Within DFT (r2SCAN), tetragonal calcium disulfide [#140] is found to have a compression modulus of 60 GPa. orthorhombic BaMgSb$_2$Sr [#36] was studied in r2SCAN+rVV10, where its compression modulus equals 34 GPa.